Computed values

* tetragonal CoCu8 (I4/mmm, no. 139), (100) face, 11.3 Å thick: PBEsol work function 4.63 eV
* MgAg2Zn (Fm-3m), Li substituting for Mg, 1 in 8: PBEsol (remark: doubtful) substitution energy -0.05 eV
* orthorhombic MgSc2In (Pmmm, no. 47), neutral indium vacancy, 32 atoms/cell: HSE06 density of states within about 0.4 eV of the Fermi level 0.669 states/eV per atom
* rock-salt ZrN (Fm-3m, no. 225), ruthenium-for-zirconium substitution, doped with 3.7% ruthenium: HSE06 density of states within about 0.4 eV of the Fermi level 0.262 states/eV per atom
* Mn3Ir (Pm-3m), neutral Mn-on-Ir antisite, 32-atom cell: PBEsol+DMFT largest lasting moment of a d shell in the paramagnet 3.706 μB, largest instantaneous moment of a d shell 3.841 μB
* trigonal HfPdSi (P31m, no. 157), neutral silicon vacancy (next to 3 Hf and 6 Pd), 27-atom host supercell, chemical potentials taken from the elemental phases: WC (remark: doubtful: it includes the strain energy of another functional's geometry) formation energy 1.94 eV
* MgPd8 (I4/mmm), (100) surface, 12.4 Å film: HSE06 (remark: doubtful: it includes the strain energy of another functional's geometry) surface energy 1.59 J/m²
* triclinic HgTeCl (P-1, no. 2), two-dimensional (2D) nanosheet, 4-layer: LDA hole mass (harmonic mean over directions) 0.249 m_e
* MgLa2Rh4Si3 (P-4m2), neutral Si vacancy (5-fold site), 30-atom cell, from the pure elements: PET-OMat-S (machine-learned potential) formation energy 2.96 eV
* tetragonal BaLa2ZnO5 (I4/mcm, no. 140), lead-for-barium substitution, substitution level 1/4: PBEsol+D3 (remark: doubtful: it includes the strain energy of another functional's geometry) substitution energy 4.32 eV
* monoclinic MnPSe4 (C2/m, no. 12), two-dimensional (2D) nanosheet, layer number N = 1: HSE12s magnetic moment 0.48 μB per atom
* cubic Ge3P4 (P-43m, no. 215), neutral interstitial copper, Ge-rich limit, 28-atom supercell: SG4 (remark: doubtful: it includes the strain energy of another functional's geometry) formation energy -0.87 eV